Simulation summary

With r2SCAN+rVV10 on rescaled rev-vdW-DF2 geometries, we obtain for outdiffusion of oxygen at the ScSi(010) surface with Sc termination (axis convention c < a < b, Γ_O = 1.7 nm⁻², subsurface (0–2.15 Å) to surface, between the most stable sites) (remark: not checked against measurements; run without spin, though it may be magnetic) an overall barrier height excluding zero-point energy of 1.41 eV. Calculations on the etch step *Zr + *OH + HF(g) + H2O(g) → *Zr-F + H2O(g) + H2O(g) (HF turning OH into H2O, with H2O as the proton's relay) on hydroxylated m-ZrO2(001) with 7.5 bridging OH per nm² (in-plane cell area of 1.07 nm²) with HSE06-D3(BJ)//r2SCAN+rVV10 (remark: not checked against measurements; a better way to the gas may need less; the barrier may be largely the molecule's release from another site) yield a max(E_later − E_earlier) over all pairs of states on the reaction pathway, desorption included of 1.49 eV.